Calculated properties

r2SCAN meta-GGA run on ordered Hf0.5Zr13.5Te13 in Amm2 finished: net moment = 0.0 μB per atom